Simulation summary

Q: What does hybrid DFT (HSE06) give for tetragonal Cl₁₂Cs₄SbTa (P4/mmm)?
A: The calculated band gap is 1.05 eV.

Q: What does r2SCANh give for orthorhombic AgO₂Rb (Cmcm)?
A: The calculated band gap is 2.39 eV.